trigonal WAl2SiON4 [P3m1, no. 156]
functional: HSE06 hybrid DFT
theoretical Eg^dir: 1.58 eV